DFT results

compound  system  method  remark  longest Ni–C bond in the adsorbed species [Å]  maximum C-C bond length within the adsorbate [Å]
Ni(CH2CHCH2)2 adsorbed on Si-terminated NiSi2(111) precovered with 5.2 CH2CHCH2 per nm²  1.15 nm² cell  rev-vdW-DF2  the surface itself rearranges; it may split as it lands; the layer has a lower arrangement that the search missed; the search may have missed a lower arrangement of the layer  2.02  1.42